Calculated properties

1. RaSr4O5 (C2/m): DFT (PBEsol) heat of formation -2.71 eV/atom
2. ordered Ba0.5Ca0.5CoO4 (C2): CHGNet 0.3.0 (machine-learned potential) (remark: without LO-TO splitting) highest optical phonon frequency at Γ 730 cm-1
3. NaMg2AlSeS3 (Cm), -2% equibiaxial strain in (010): CAM-B3LYP calculated band-gap energy 7.03 eV
4. InB4P4Sb (Imm2): r2SCAN meta-GGA heat of formation -0.04 eV/atom
5. Sr2CoZnO2S2 (P3m1): r2SCAN meta-GGA maximum atom-resolved spin moment 2.488 μB
6. Hg2Be2SeTe3 (P3m1): r2SCAN meta-GGA heat of formation -0.26 eV/atom
7. Ta5Mo3N8 (Amm2): HSE06 hybrid DFT calculated band-gap energy 0.00 eV
8. Cr2Ti3Hf2N7 (R3m): DFT-LDA magnetization M 0.30 μB per atom
9. SnCd3SeTe3 (R3m): SCAN+rVV10 calculated lowest direct bandgap 1.219 eV
10. BaPbSc4O8 (Pm): HSE06 hybrid DFT calculated lowest direct bandgap 5.222 eV
11. fluorite-type lead dioxide: rSCAN density of electronic states g(E) within roughly 0.2 eV on either side of the Fermi level 0.250 states/eV per atom, mean Fermi velocity ⟨vF⟩ 2.117 10⁵ m/s
12. BaZn2Si2O7 (Cmcm), +4.5% shear, axes [100] and [001]: HSE06 hybrid DFT calculated band-gap energy 5.25 eV